## AlBP2 [R3m]
HSEsol results
calculated E_g: 1.07 eV

## wurtzite ZnSe [P63mc]
GW (G₀W₀@PBEsol) results
calculated E_g: 2.36 eV
lab value: band gap 2.8 eV (wurtzite)